DFT results

Formula	Space group	Theory	Result
BaMg2Bi2	P-3m1	r²SCAN+rVV10	calculated band gap 1.06 eV
Li2Ga3SbO8	P4332	DFT-r2SCAN	electronic permittivity by r2SCAN 3.39